DFT results

| crystal | case | method | ⁶⁹Ga quadrupole coupling constant [MHz] | local spin population from Voronoi analysis [electrons] |
|---|---|---|---|---|
| monoclinic Ga2O3 | zirconium–lithium defect pair (Zr_{Ga}–Li_{Ga}), charge 0, spin 1/2, on the Ga site with 4 O at a mean 1.84 Å and the Ga site with 6 O at a mean 2.00 Å, about C1 symmetry, nucleus: Ga with 4 O at 1.81 to 1.89 Å, 1.89 Å from the atom with the most spin | r²SCAN on HSE06 geometries | -22.2 | -0.006 |
| GaN | vacancy–zinc defect pair (V_{Ga}–Zn_{Ga}), charge -1, spin 3/2, about C1 symmetry, nucleus: Ga with 4 N at 1.90 to 1.96 Å, 1.9 Å from the atom with the most spin | DD-PBE0 on HSE06 geometries | -11.5 | -0.001 |